Formula & Space group & Functional & Density of states within about 0.2 eV of the Fermi level [states/eV per atom] \\
\hline
Mg3BeAs2O & P4/mmm & WC & 0.095 \\